DFT results

1. WMoS₄, 2D sheet, uniaxial ΔL/L_0 = -0.75% along the in-plane direction orthogonal to a shortest lattice vector: r2SCAN valence band maximum below the vacuum level 6.04 eV
2. Sc₂Se₂Te, 2D sheet: PBE (remark: doubtful) valence band maximum below the vacuum level 5.47 eV